Calculated properties

## MnYNaO4 in Pbcm, #57
DFT (r2SCAN) results
density: 4.69 g/cm³
energy above competing phases: 52 meV/atom
cohesive energy: 5.48 eV/atom

## TiZrSrBaN4 in P4mm, #99
the study of doping limits (r²SCAN, against HSE06's band edges) results
p-type doping limit above the valence-band top: 0.53 eV
n-type doping limit below the conduction-band bottom: -0.93 eV

## AlFe2N3 in P3m1, #156
r²SCAN+rVV10 results
largest atomic moment: 3.22 μB
magnetisation: 0.00 T
lead of parallel spins over the best other order: -480 meV per magnetic atom

## Ag5Mg3 in Cmmm, #65
DFT-LDA results
bulk modulus: 96 GPa

## Hf3GeSi2O12 in C2/c, #15
DFT (r2SCAN) results
density: 7.96 g/cm³
energy above competing phases: 53 meV/atom
cohesive energy: 6.88 eV/atom

## spinel Rh2MnO4
r²SCAN+U results
theoretical least direct gap: 1.31 eV
theoretical band gap with spin-orbit coupling: 1.28 eV

## Ti18CsB18O6N6 in P-62m, #189
r²SCAN+rVV10 results
magnetic moment: 0.00 μB per atom

## Ta2Sn4Zn5O18 in R-3, #148
r²SCANh results
theoretical least direct gap: 4.10 eV
density: 7.34 g/cm³
energy above competing phases: 103 meV/atom

## NiFe3Zr2 in P6_3/mmc, #194, (21-30) slab
DFT (r2SCAN) results
surface energy: 2.31 J/m²

## CsLi4BaSrLaAl12N16 in I-4
DFT (r2SCAN) results
shear modulus: 90 GPa
Young's modulus: 220 GPa

## TiZrHfSi4SbSe in Cmcm, #63
DFT (r2SCAN) results
density: 6.39 g/cm³
energy above competing phases: 63 meV/atom
cohesive energy: 5.21 eV/atom
states at Fermi level: 0.30 per eV per atom

## Co4WZr in F-43m, #216, (110) slab
DFT (r2SCAN) results
surface energy: 2.74 J/m²

## SnMgSb2 in I-42d, #122
HSE06+D3 results
volume: 32.9 Å³ per atom

## GaCa in I4_1/amd, #141
DFT (r2SCAN) results
volume: 26.1 Å³ per atom

## Ag2Te3O8 in P-1, #2
DFT (r2SCAN) results
formation energy: -0.83 eV per atom

## ZnFe5 in P4/mmm, #123
DFT (r2SCAN) results
shear modulus: 55 GPa
Young's modulus: 149 GPa